Crystal, Symmetry, System, Theory, Remark, Migration volume (positive if pressure raises the barrier) [Å^3], "Biaxial strain sensitivity of the activation energy for migration, (001) plane, tension positive [meV/%]", "Smallest signed change in migration barrier per unit tensile strain over all orientations, uniaxial stress along [100] [meV/%]", "Maximum strain derivative of the migration barrier over orientations, uniaxial stress along [100] (tensile strain positive) [meV/%]"
rutile GeO2, P42/mnm, "Nb migration by the vacancy mechanism, path: the lowest for long-range travel along one line, on Ge's site, paired with a vacancy of Ge, charge -3", HSE, a rival form or path lies close; not checked against measurements, 8.0, -177, -68, -30